Computed values

When SrAlTaO5 [C2/c] is calculated with DFT-HSE06, the formation energy is -3.16 eV/atom. We ran DFT-r2SCAN on Li₁₀Lu₁₀O₁₉ [Imm2, No. 44] and found that its formation energy is -3.08 eV/atom.